Relaxed structures from a DFT study of these cases:
- an O vacancy with added 2 H near the interface of amorphous ZrO2 on amorphous Al2O3
- an O vacancy near the interface of amorphous ZrO2 on amorphous Al2O3

They can include metastable forms and reference structures, such as a clean host or a free molecule. Learned potentials proposed many of the starting structures, and made any amorphous part.

A periodic cell (Al52H2O157Zr40, charge +2), relaxed in r2SCAN:
251
Lattice="11 0 0 0 11 0 0 0 23.5601" pbc="T T T"
O 0.692 4.5 0.137
Zr 0 6.55 0.149
Al 3.262 7.125 0.099
Zr 4.611 2.227 0.424
Zr 1.102 9.454 0.38
O 9.6 3.077 0.516
O 7.065 7.256 0.479
O 2.301 0.135 0.585
O 3.708 5.398 0.56
Zr 8.125 1.768 0.837
O 10.081 8.283 1.035
Zr 8.018 8.909 1.067
Zr 4.47 9.967 1.068
O 1.645 7.537 1.288
O 4.358 7.757 1.435
O 8.594 10.919 1.438
O 7.417 4.982 1.568
O 0.841 1.93 1.663
O 6.303 9.81 1.779
Zr 5.328 5.769 1.878
O 4.335 1.044 1.997
O 4.986 3.646 2.01
O 10.192 5.855 2.103
Zr 0.002 3.793 2.152
O 0.742 9.802 2.393
O 6.96 1.591 2.618
O 3.316 9.844 2.744
Zr 2.07 0.581 2.764
Zr 10.612 8.06 3.043
O 1.613 4.312 3.076
O 8.492 8.915 3.119
Zr 2.943 7.905 3.269
Zr 8.291 5.33 3.354
O 3.919 6.121 3.38
O 6.641 6.681 3.38
Zr 7.431 10.753 3.482
Zr 5.181 2.355 3.583
O 9.492 3.595 3.567
O 1.199 7.073 3.949
O 3.285 1.585 4.113
O 9.076 0.756 4.194
O 6.951 3.926 4.222
O 9.368 6.938 4.396
O 0.976 0.743 4.476
O 6.02 9.527 4.452
Zr 2.68 4.947 4.61
O 4.416 3.868 4.721
Zr 7.442 7.915 4.874
Zr 8.352 2.517 5.022
O 10.855 8.973 4.965
O 6.482 1.439 5.182
O 3.393 8.329 5.212
Zr 10.395 10.845 5.509
O 8.408 9.717 5.614
O 1.808 3.366 5.662
O 7.487 5.985 5.758
Zr 2.349 1.391 5.972
Zr 5.823 4.73 6.003
Zr 10.915 7.135 6.012
O 1.583 5.884 6.144
Zr 4.771 9.421 6.13
O 4.174 0.391 6.241
O 10.028 1.987 6.3
O 10.156 5.188 6.308
O 4.153 5.891 6.411
O 7.684 3.457 6.734
O 6.499 8.306 6.675
O 1.302 10.854 6.778
O 4.847 3.25 7.236
Zr 0.694 4.111 7.186
Zr 5.754 1.411 7.38
O 1.075 8.077 7.436
Zr 8.457 5.262 7.559
Zr 2.873 6.892 7.611
Zr 7.811 9.691 7.567
O 9.907 10.459 7.558
O 7.771 0.809 7.679
O 9.332 7.353 7.678
O 1.503 2.322 7.946
O 5.81 10.355 7.924
O 6.398 5.28 8.031
O 3.767 8.716 8.013
Zr 9.531 1.627 8.266
O 9.978 3.752 8.441
Zr 0.711 9.874 8.427
O 1.512 5.45 8.532
O 3.911 1.011 8.764
Zr 5.093 4.184 9.08
O 6.121 2.356 9.277
O 4.016 6.049 9.361
O 8.392 9.312 9.522
Zr 4.266 10.137 9.473
O 10.903 0.712 9.566
O 8.589 5.598 9.611
Zr 2.253 1.8 9.759
O 2.15 10.474 9.781
O 3.209 3.66 9.858
Zr 9.484 7.466 9.867
O 0.052 8.732 10.056
O 8.903 2.222 10.165
O 2.258 7.449 10.302
O 5.845 8.397 10.329
Zr 2.06 5.336 10.46
O 0.808 3.686 10.598
Zr 9.66 4.081 10.595
O 5.839 10.918 10.61
Zr 4.258 7.354 10.95
O 10.732 6.075 11.05
O 5.742 4.073 11.109
Zr 5.838 1.82 11.182
Zr 7.27 9.587 11.191
O 3.879 1.567 11.428
O 3.625 9.227 11.393
Zr 10.109 0.914 11.496
O 8.477 7.811 11.6
Zr 1.516 9.051 11.559
O 1.358 1.446 11.714
O 8.002 0.545 11.969
O 8.367 4.519 12.193
Al 6.684 4.959 12.214
O 3.365 5.966 12.171
O 10.24 2.761 12.31
Al 0.958 3.159 12.339
H 6.421 6.597 12.271
O 10.87 10.148 12.297
Al 10.888 6.293 12.826
Al 2.834 1.234 12.863
O 1.201 7.497 12.997
O 0.842 4.815 13.122
O 6.38 2.201 13.242
Al 7.825 7.432 13.228
O 7.108 9.106 13.201
O 2.086 10.48 13.343
O 2.283 2.88 13.527
Al 8.066 1.326 13.644
H 6.462 3.133 13.583
O 9.262 6.348 13.713
Al 2.803 6.608 13.782
O 4.248 0.605 13.879
O 9.775 0.748 13.861
O 6.677 4.651 13.977
O 3.586 8.208 14.105
Al 0.305 10.697 14.053
Al 8.516 4.588 14.156
Al 3.517 9.995 14.386
O 8.629 2.843 14.486
O 4.47 5.953 14.622
O 7.053 0.412 14.796
Al 1.583 4.068 14.812
Al 5.49 1.316 14.9
O 6.866 7.325 14.893
Al 6.905 9.654 14.877
O 0.837 1.206 15.054
Al 10.23 2.143 15.075
O 2.025 5.809 15.232
Al 4.94 7.599 15.193
Al 5.468 4.722 15.299
O 10.828 3.888 15.385
O 5.21 9.489 15.412
O 10.819 9.649 15.388
O 5.217 2.984 15.519
O 8.266 9.166 15.878
O 2.946 10.67 15.929
O 8.435 5.233 15.956
Al 2.162 1.278 16.221
O 2.353 3.143 16.168
Al 8.238 7.32 16.158
O 10.01 7.082 16.409
O 9.648 1.246 16.5
Al 9.345 10.44 16.55
Al 10.254 5.189 16.596
O 5.184 0.865 16.747
Al 0.081 8.471 16.686
O 4.399 7.445 16.868
Al 2.239 6.22 16.989
O 5.894 4.92 17.068
Al 4.341 10.285 17.077
Al 5.48 2.525 17.259
O 1.652 7.905 17.326
O 7.231 2.828 17.516
Al 7.675 4.633 17.508
O 0.719 5.468 17.529
O 7.374 7.197 17.711
Al 8.526 1.674 17.759
O 10.368 9.713 17.815
O 8.024 10.997 17.816
O 2.519 1.494 17.922
Al 2.54 3.349 17.953
O 3.215 5.162 18.036
Al 5.653 7.725 18.046
O 9.558 4.333 18.062
O 5.618 9.498 18.157
O 3.051 10.06 18.387
O 4.417 3.136 18.56
Al 4.918 5.017 18.633
Al 2.174 8.649 18.862
Al 7.015 10.197 18.974
O 1.161 3.521 19.115
Al 0.157 5.035 19.223
O 7.615 5.096 19.245
O 9.115 2.063 19.339
O 5.333 6.629 19.369
Al 10.702 10.366 19.432
Al 2.678 0.482 19.46
Al 8.018 6.912 19.484
O 9.757 6.807 19.643
O 0.857 0.625 19.74
Al 8.809 3.833 19.791
O 7.682 8.785 19.754
O 0.704 8.972 19.816
O 1.147 6.227 20.145
O 3.062 7.91 20.164
O 6.688 0.433 20.262
Al 0.986 2.302 20.391
O 5.314 4.444 20.418
O 2.743 1.997 20.455
Al 3.962 3.216 20.592
Al 0.025 7.536 20.581
O 9.431 10.775 20.561
Al 8.251 1.286 20.736
O 10.262 4.233 20.726
O 3.729 10.624 20.772
Al 2.691 6.306 21.02
O 7.835 3.053 21.085
Al 5.687 6.069 21.191
O 7.273 6.894 21.212
O 2.965 4.518 21.355
Al 3.947 8.866 21.403
Al 5.261 0.268 21.452
Al 7.232 8.629 21.464
O 5.055 2.218 21.594
O 5.656 9.347 21.683
Al 6.366 3.44 21.875
O 4.304 6.945 21.954
O 0.418 2.396 22.091
O 0.039 8.055 22.283
Al 9.506 10.609 22.319
O 8.437 0.989 22.498
Al 10.312 3.837 22.55
O 6.312 5.046 22.611
O 8.387 9.278 22.608
O 1.924 6.347 22.662
O 9.377 5.483 22.931
Al 2.458 4.534 23.121
O 3.089 8.914 23.054
O 0.043 10.946 23.066
O 5.075 0.327 23.228
O 2.732 2.759 23.434
Al 1.241 1.516 23.489
O 6.562 2.674 23.524
Al 7.702 5.709 23.488

A periodic cell (Al52H2O157Zr40, charge +3, net moment 1 μB), relaxed in r2SCAN:
251
Lattice="11 0 0 0 11 0 0 0 23.5601" pbc="T T T"
O 0.685 4.502 0.127
Zr 10.993 6.547 0.146
Al 3.285 7.121 0.083
Zr 1.097 9.459 0.346
Zr 4.601 2.226 0.42
O 9.594 3.078 0.514
O 7.021 7.237 0.496
O 2.299 0.136 0.57
O 3.715 5.396 0.561
Zr 8.117 1.768 0.826
O 10.031 8.277 1.002
Zr 7.98 8.902 1.05
Zr 4.445 9.976 1.064
O 1.594 7.554 1.323
O 4.337 7.757 1.446
O 8.563 10.912 1.433
O 7.418 4.971 1.558
O 0.832 1.927 1.655
O 6.275 9.803 1.785
Zr 5.342 5.765 1.868
O 4.328 1.035 1.996
O 4.98 3.639 2.02
Zr 10.997 3.789 2.136
O 10.182 5.841 2.086
O 0.695 9.84 2.349
O 6.962 1.593 2.622
O 3.281 9.832 2.742
Zr 2.049 0.58 2.758
O 1.626 4.307 3.042
Zr 10.59 8.116 2.982
O 8.487 8.915 3.108
Zr 8.306 5.331 3.331
Zr 2.949 7.889 3.258
O 3.929 6.109 3.383
O 6.655 6.672 3.383
Zr 7.419 10.746 3.462
Zr 5.184 2.335 3.575
O 9.507 3.598 3.579
O 1.166 7.081 3.953
O 3.282 1.575 4.112
O 9.065 0.735 4.19
O 6.962 3.925 4.22
O 9.39 6.945 4.374
O 0.972 0.738 4.48
O 6.029 9.514 4.456
Zr 2.714 4.879 4.574
O 4.434 3.833 4.742
Zr 7.459 7.904 4.877
O 10.872 9.015 4.901
Zr 8.347 2.505 5.003
O 6.485 1.433 5.188
O 3.387 8.31 5.211
Zr 10.382 10.851 5.513
O 1.775 3.341 5.639
O 8.418 9.686 5.653
O 7.51 5.981 5.771
Zr 0.066 7.136 5.83
Zr 2.356 1.381 5.968
Zr 5.846 4.712 6.008
O 1.666 5.846 6.103
Zr 4.782 9.396 6.123
O 4.194 0.363 6.243
O 10.017 1.97 6.291
O 10.195 5.332 6.403
O 4.209 5.886 6.434
O 7.715 3.458 6.731
O 6.489 8.284 6.673
O 1.316 10.842 6.778
O 4.876 3.216 7.235
Zr 0.7 4.116 7.18
Zr 5.772 1.365 7.377
O 1.043 8.032 7.404
Zr 8.45 5.252 7.558
Zr 2.899 6.862 7.602
Zr 7.846 9.598 7.605
O 9.918 10.439 7.574
O 7.777 0.761 7.697
O 9.113 7.528 7.803
O 1.507 2.331 7.932
O 3.743 8.702 8.025
O 5.813 10.31 7.966
O 6.402 5.249 8.051
Zr 9.524 1.615 8.261
O 9.982 3.738 8.423
Zr 0.719 9.844 8.398
O 1.528 5.442 8.516
O 3.873 1.001 8.748
Zr 5.082 4.148 9.074
O 6.099 2.307 9.297
O 4.016 6.033 9.366
Zr 4.218 10.154 9.447
O 10.925 0.732 9.557
O 8.616 5.593 9.587
O 8.414 9.385 9.675
Zr 2.207 1.792 9.753
Zr 9.496 7.485 9.791
O 2.124 10.464 9.784
O 3.194 3.645 9.851
O 0.044 8.727 10.052
O 8.914 2.219 10.163
O 2.231 7.431 10.312
Zr 2.057 5.324 10.452
O 5.953 8.26 10.502
O 0.792 3.69 10.595
Zr 9.647 4.087 10.594
O 5.771 10.875 10.664
Zr 4.242 7.327 10.964
H 7.245 7.385 11.022
O 5.723 4.028 11.117
O 10.698 6.102 11.055
Zr 5.793 1.826 11.209
Zr 7.255 9.716 11.259
O 3.833 1.555 11.416
O 3.633 9.216 11.361
Zr 10.115 0.935 11.488
O 8.125 7.52 11.498
Zr 1.515 9.048 11.553
O 1.315 1.446 11.725
O 7.94 0.622 11.972
O 8.337 4.528 12.196
Al 6.639 4.973 12.212
O 3.346 5.953 12.179
O 10.221 2.783 12.313
Al 0.942 3.169 12.343
O 10.833 10.132 12.285
Al 10.909 6.297 12.824
Al 2.805 1.234 12.866
O 1.204 7.509 13.001
O 0.843 4.822 13.116
O 7.348 9.135 13.246
O 6.344 2.226 13.263
Al 7.817 7.405 13.33
O 2.068 10.478 13.327
O 2.27 2.883 13.521
H 6.418 3.157 13.599
Al 8.048 1.365 13.655
O 9.283 6.394 13.696
O 9.758 0.764 13.838
Al 2.797 6.612 13.791
O 4.232 0.614 13.868
O 6.656 4.687 13.984
Al 0.28 10.696 14.044
Al 8.499 4.598 14.149
O 3.577 8.218 14.094
Al 3.505 10.003 14.377
O 8.616 2.862 14.494
O 4.454 5.973 14.636
O 7.041 0.433 14.795
Al 1.577 4.07 14.813
Al 5.468 1.328 14.903
O 6.853 7.345 14.911
Al 6.932 9.678 14.905
O 0.826 1.204 15.041
Al 10.224 2.153 15.07
O 2.01 5.812 15.233
Al 4.92 7.622 15.202
Al 5.446 4.737 15.316
O 10.82 3.897 15.375
O 5.22 9.499 15.371
O 10.795 9.656 15.384
O 5.201 2.998 15.528
O 8.425 5.254 15.944
O 8.254 9.172 15.935
O 2.938 10.668 15.922
Al 2.146 1.276 16.219
O 2.34 3.141 16.164
Al 8.236 7.335 16.199
O 10.005 7.091 16.415
O 9.641 1.259 16.493
Al 10.243 5.193 16.594
Al 9.344 10.455 16.57
O 5.169 0.868 16.741
Al 0.075 8.482 16.685
O 4.392 7.486 16.875
Al 2.216 6.221 16.992
O 5.885 4.94 17.072
Al 4.327 10.289 17.081
Al 5.469 2.525 17.264
O 1.642 7.91 17.324
O 7.218 2.839 17.515
Al 7.665 4.645 17.508
O 0.701 5.471 17.534
O 7.361 7.19 17.727
O 8.025 0.019 17.825
Al 8.524 1.697 17.757
O 10.375 9.726 17.817
O 2.507 1.494 17.919
Al 2.532 3.349 17.951
O 9.534 4.332 18.049
O 3.205 5.168 18.026
Al 5.645 7.738 18.059
O 5.618 9.514 18.147
O 3.044 10.064 18.388
O 4.403 3.142 18.557
Al 4.905 5.023 18.634
Al 2.167 8.652 18.861
Al 7.012 10.21 18.971
O 1.152 3.527 19.112
Al 0.15 5.04 19.229
O 9.111 2.071 19.341
O 7.606 5.099 19.253
O 5.318 6.636 19.375
Al 10.698 10.372 19.438
Al 2.667 0.487 19.461
Al 8.011 6.91 19.494
O 9.75 6.812 19.647
O 0.848 0.631 19.743
O 7.667 8.787 19.745
Al 8.797 3.837 19.791
O 0.699 8.976 19.818
O 1.139 6.23 20.154
O 3.053 7.913 20.166
O 6.678 0.44 20.263
Al 0.975 2.308 20.388
O 5.303 4.446 20.416
O 2.733 2.004 20.452
Al 3.95 3.222 20.594
Al 0.018 7.543 20.582
O 9.418 10.773 20.559
Al 8.245 1.29 20.734
O 10.254 4.238 20.72
O 3.715 10.63 20.775
Al 2.682 6.311 21.024
O 7.83 3.055 21.091
Al 5.679 6.069 21.189
O 7.264 6.899 21.221
Al 5.251 0.273 21.449
O 2.956 4.526 21.359
Al 3.936 8.874 21.398
Al 7.214 8.637 21.45
O 5.042 2.222 21.598
O 5.642 9.352 21.68
Al 6.357 3.439 21.872
O 4.3 6.949 21.958
O 0.408 2.401 22.087
O 0.049 8.068 22.284
Al 9.492 10.605 22.316
O 8.427 0.988 22.496
Al 10.303 3.839 22.542
O 6.3 5.044 22.608
O 8.365 9.277 22.603
O 1.925 6.357 22.678
O 9.368 5.489 22.922
Al 2.454 4.536 23.124
O 3.085 8.911 23.057
O 0.031 10.951 23.056
O 5.07 0.328 23.228
O 2.725 2.762 23.435
Al 1.234 1.519 23.478
O 6.552 2.676 23.526
Al 7.693 5.709 23.476

A periodic cell (Al52H2O157Zr40, charge +3, net moment 1 μB), relaxed in r2SCAN:
251
Lattice="11 0 0 0 11 0 0 0 23.5601" pbc="T T T"
O 0.72 4.501 0.141
Al 3.291 7.128 0.095
Zr 0.037 6.544 0.18
Zr 4.618 2.241 0.427
Zr 1.121 9.454 0.373
O 9.614 3.084 0.524
O 3.746 5.4 0.543
O 7.096 7.25 0.451
O 2.322 0.134 0.58
Zr 8.13 1.784 0.844
O 10.098 8.272 1.058
Zr 8.043 8.886 1.073
Zr 4.478 9.972 1.051
O 1.678 7.539 1.275
O 4.381 7.762 1.428
O 8.592 10.924 1.436
O 7.435 4.977 1.593
O 0.858 1.927 1.664
O 6.313 9.794 1.765
Zr 5.346 5.766 1.885
O 4.346 1.059 1.997
O 4.993 3.654 2.002
O 10.223 5.847 2.118
Zr 0.008 3.782 2.16
O 0.775 9.791 2.393
O 6.974 1.614 2.624
O 3.347 9.854 2.735
Zr 2.074 0.567 2.768
O 1.644 4.309 3.03
Zr 10.656 8.043 3.057
O 8.499 8.931 3.13
Zr 2.981 7.918 3.263
Zr 8.301 5.338 3.394
O 3.95 6.135 3.386
O 6.661 6.703 3.364
Zr 7.412 10.758 3.421
Zr 5.168 2.364 3.586
O 9.493 3.58 3.577
O 1.261 7.041 3.913
O 3.315 1.522 4.145
O 6.946 3.927 4.216
O 9.024 0.705 4.265
O 9.398 6.952 4.4
O 0.95 0.735 4.455
O 6.052 9.592 4.492
Zr 2.65 4.98 4.579
O 4.388 3.886 4.685
Zr 7.451 7.936 4.882
Zr 8.351 2.504 5.024
O 10.928 8.954 4.963
O 6.426 1.485 5.198
O 3.421 8.368 5.212
Zr 10.404 10.803 5.53
O 1.778 3.375 5.605
O 7.522 5.982 5.704
O 8.509 9.58 5.696
Zr 5.813 4.758 5.942
Zr 2.313 1.4 5.959
O 1.554 5.891 6.139
Zr 10.878 7.133 6.052
Zr 4.769 9.454 6.163
O 10.066 2.006 6.296
O 10.147 5.166 6.288
O 4.114 0.422 6.417
O 4.133 5.904 6.384
O 7.686 3.452 6.727
O 6.479 8.319 6.683
O 1.264 10.852 6.765
O 4.855 3.304 7.191
Zr 0.696 4.087 7.157
Zr 5.793 1.469 7.355
O 1.08 8.08 7.444
Zr 8.469 5.236 7.542
O 7.796 0.796 7.579
Zr 2.86 6.898 7.583
Zr 7.813 9.679 7.597
O 9.911 10.458 7.613
O 9.367 7.309 7.718
O 1.621 2.324 7.915
O 6.408 5.378 7.942
O 3.769 8.718 8.015
O 5.835 10.386 7.983
Zr 9.532 1.619 8.24
O 10.008 3.729 8.444
Zr 0.732 9.862 8.432
O 1.5 5.428 8.515
Zr 5.124 4.298 8.995
O 4.15 1.122 9.093
O 6.258 2.499 9.137
O 3.991 6.087 9.329
O 10.993 0.77 9.531
Zr 4.311 10.099 9.501
O 8.576 5.553 9.591
O 8.345 9.249 9.557
O 2.209 10.539 9.687
Zr 2.164 1.779 9.811
O 3.256 3.649 9.798
Zr 9.439 7.417 9.899
O 8.908 2.169 10.132
O 0.003 8.75 10.078
O 2.187 7.411 10.317
O 5.742 8.446 10.333
Zr 2.083 5.263 10.415
O 0.841 3.62 10.633
Zr 9.616 4.031 10.595
Zr 5.405 1.861 10.836
O 5.781 10.923 10.831
Zr 4.169 7.359 10.946
O 5.657 4.091 11.043
O 10.681 6.043 11.075
Zr 7.256 9.591 11.244
O 3.527 9.226 11.394
Zr 10.144 0.836 11.45
O 3.565 1.651 11.484
O 8.295 7.685 11.621
Zr 1.454 8.983 11.614
O 1.207 1.366 11.81
O 8.185 0.353 11.963
H 6.182 6.685 12.036
O 8.328 4.465 12.205
O 3.295 5.951 12.173
O 10.152 2.714 12.272
Al 0.867 3.122 12.387
Al 6.671 4.014 12.412
O 10.845 10.069 12.362
H 5.742 6.46 12.618
O 6.399 2.262 12.827
Al 10.877 6.25 12.839
Al 2.676 1.19 12.943
O 1.176 7.464 13.034
O 0.737 4.756 13.188
Al 7.907 7.485 13.342
O 7.117 9.114 13.265
O 2.053 10.458 13.435
Al 8.125 1.369 13.501
O 2.19 2.854 13.577
O 9.282 6.345 13.746
O 4.221 0.635 13.798
Al 2.798 6.611 13.8
O 9.78 0.758 13.903
O 6.665 4.711 14.023
O 3.595 8.222 14.103
Al 0.273 10.691 14.095
Al 8.485 4.625 14.165
Al 5.554 1.604 14.328
O 8.611 2.863 14.448
Al 3.555 10.024 14.425
O 6.967 0.574 14.646
O 4.445 5.952 14.594
Al 1.527 4.066 14.844
O 6.878 7.269 14.903
Al 6.86 9.831 14.871
O 0.811 1.201 15.118
Al 10.189 2.141 15.111
O 1.988 5.815 15.241
Al 4.949 7.607 15.186
Al 5.417 4.688 15.267
O 5.213 9.504 15.427
O 10.779 9.652 15.434
O 5.193 2.902 15.483
O 10.793 3.881 15.482
O 8.202 9.239 15.855
O 8.443 5.211 15.98
O 3.031 10.764 15.951
Al 2.16 1.31 16.244
O 2.355 3.176 16.184
Al 8.187 7.412 16.186
O 9.948 7.132 16.439
O 9.591 1.256 16.524
Al 10.223 5.261 16.587
Al 9.34 10.449 16.576
Al 0.062 8.491 16.731
O 4.367 7.395 16.84
O 5.837 4.926 17.031
Al 2.209 6.238 16.988
Al 4.334 10.311 17.176
O 5.257 0.766 17.297
Al 5.441 2.432 17.257
O 1.63 7.916 17.345
Al 7.575 4.598 17.412
O 7.195 2.84 17.491
O 0.659 5.514 17.557
O 7.352 7.211 17.734
Al 8.435 1.636 17.761
O 7.994 10.96 17.816
O 2.458 1.528 17.945
O 10.35 9.724 17.855
Al 2.5 3.362 17.974
Al 5.596 7.664 18.04
O 3.147 5.181 18.051
O 9.518 4.408 18.156
O 5.551 9.389 18.233
O 2.985 10.074 18.397
O 4.381 3.178 18.542
Al 4.844 4.993 18.595
Al 2.156 8.655 18.886
Al 6.922 10.219 18.955
O 1.111 3.551 19.131
O 7.75 5.091 19.162
O 9.087 2.047 19.315
Al 0.166 5.103 19.282
O 5.308 6.558 19.348
Al 2.683 0.502 19.465
Al 8.081 7.052 19.457
Al 10.707 10.392 19.464
O 9.8 6.827 19.654
O 0.866 0.642 19.778
Al 8.857 3.764 19.84
O 7.732 8.863 19.752
O 0.704 8.993 19.85
O 1.177 6.264 20.175
O 3.092 7.925 20.155
O 6.689 0.442 20.273
O 2.762 2.031 20.444
Al 1.007 2.315 20.409
O 5.435 4.41 20.381
Al 4.018 3.213 20.563
Al 0.051 7.564 20.63
O 9.454 10.807 20.601
Al 8.252 1.257 20.748
O 10.27 4.26 20.754
O 3.744 10.644 20.77
Al 2.74 6.326 21.021
O 7.864 3.041 21.104
O 7.276 6.914 21.112
Al 5.711 6.059 21.181
O 3.054 4.542 21.326
Al 3.969 8.887 21.394
Al 5.273 0.286 21.457
Al 7.25 8.65 21.456
O 5.076 2.225 21.598
O 5.675 9.359 21.68
Al 6.391 3.442 21.885
O 4.341 6.953 21.94
O 0.429 2.409 22.099
O 0.079 8.071 22.323
Al 9.51 10.625 22.357
O 8.418 0.987 22.517
Al 10.338 3.849 22.577
O 6.368 5.062 22.591
O 8.414 9.268 22.612
O 1.958 6.337 22.655
O 9.404 5.493 22.947
O 3.112 8.915 23.042
Al 2.491 4.54 23.107
O 0.051 10.961 23.092
O 5.097 0.341 23.232
O 2.745 2.765 23.413
Al 1.256 1.517 23.493
O 6.572 2.697 23.534
Al 7.738 5.686 23.529
